{"formula": "Sc3In", "sg": "P63/mmc", "case": "on the lattice of Ti3In", "xc": "DFT-PBEsol", "remark": "without LO-TO splitting", "highest phonon wavenumber at q = 0 (without LO–TO splitting) [1/cm]": 323}
{"formula": "AlVO4", "sg": "Cmcm", "xc": "SevenNet-0+D3(BJ) (machine-learned potential)", "remark": "without LO-TO splitting", "highest phonon wavenumber at q = 0 (without LO–TO splitting) [1/cm]": 900}
{"formula": "SrAg2AlGe", "sg": "Imm2", "xc": "PET-OMat-S (machine-learned potential)", "remark": "without LO-TO splitting", "highest phonon wavenumber at q = 0 (without LO–TO splitting) [1/cm]": 236}
{"formula": "ordered BeS₀.₅Se₀.₅", "sg": "P4̄m2", "xc": "DFT-r2SCAN", "remark": "without LO-TO splitting", "highest phonon wavenumber at q = 0 (without LO–TO splitting) [1/cm]": 632}